First-principles data

Calculations on orthorhombic NiCoIrSi6 in Imm2 with DFT-PBE (remark: doubtful: it includes the strain energy of another functional's geometry) yield a ΔE_mix vs. Immm NiCo2Si6 and Immm NiIr2Si6 of 5.823 meV atom⁻¹.